DFT-PBEsol run on CsRb₂Ir₃Te₆ in Cm (remark: doubtful) finished: average high-frequency dielectric constant = 12.84, n_avg (long-wavelength limit, mean over directions) = 3.583
DFT (r2SCAN) run on In₂HfCl₂Br₄ in C2/m finished: average high-frequency dielectric constant = 4.266, n_avg (long-wavelength limit, mean over directions) = 2.066
r2SCAN+D4 run on Ag₂ZnSiTe₄ in I-4 (remark: doubtful) finished: average high-frequency dielectric constant = 9.225, n_avg (long-wavelength limit, mean over directions) = 3.037
DFT (r2SCAN) run on Li₂ZnBr₃Cl in Cm finished: average high-frequency dielectric constant = 2.846, n_avg (long-wavelength limit, mean over directions) = 1.687
r2SCAN+D3(BJ) run on Cd₅S₃Se₂ in I-4m2 (remark: doubtful) finished: average high-frequency dielectric constant = 5.913, n_avg (long-wavelength limit, mean over directions) = 2.432
DFT-PBEsol run on ullmannite-type IrBiS (remark: doubtful) finished: average high-frequency dielectric constant = 23.07, n_avg (long-wavelength limit, mean over directions) = 4.803
DFT-PBEsol run on KNaZn₂P₂ in P4mm (remark: doubtful) finished: average high-frequency dielectric constant = 8.916, n_avg (long-wavelength limit, mean over directions) = 2.986
DFT (r2SCAN) run on SrMg₄S₃O₂ in Cm finished: average high-frequency dielectric constant = 4.330, n_avg (long-wavelength limit, mean over directions) = 2.081
DFT (r2SCAN) run on CsSnGaF₆ in P1 finished: average high-frequency dielectric constant = 2.389, n_avg (long-wavelength limit, mean over directions) = 1.546
DFT-PBEsol run on NaLi₃Cu₄S₄ in C2/m (remark: doubtful) finished: average high-frequency dielectric constant = 8.271, n_avg (long-wavelength limit, mean over directions) = 2.876
DFT-PBEsol run on RbHCl₂ in I4/mcm finished: average high-frequency dielectric constant = 2.558, n_avg (long-wavelength limit, mean over directions) = 1.599, linear birefringence (e-ray index minus o-ray index) = -0.122
r2SCAN+D3(BJ) run on SrAlInSnO₆ in R3, -2% biaxial strain in the (11-20) plane finished: average high-frequency dielectric constant = 3.226, n_avg (long-wavelength limit, mean over directions) = 1.796